Computed values

| compound | system | theory | result |
|---|---|---|---|
| AlHF* on Al/Ru-terminated RuAl(110) | - | rev-vdW-DF2 | q$_{ads}$ (Bader) 0.72 e; work-function difference between the surface with and without the adsorbate, one adsorbate per 1.01 nm² 0.51 eV; highest harmonic vibrational frequency of the adsorbate 1759 cm^-1 |
| RhO(cod) adsorbed on Rh(100) | cod: 1,5-cyclooctadiene | rev-vdW-DF2 | q$_{ads}$ (Bader) -0.34 e; work-function difference between the surface with and without the adsorbate, one adsorbate per 1.82 nm² -0.77 eV; highest harmonic vibrational frequency of the adsorbate 3025 cm^-1 |